Calculated properties

monoclinic C8H7NSe2 (P21) by r2SCAN+D3(BJ) → calculated minimum direct band gap 1.236 eV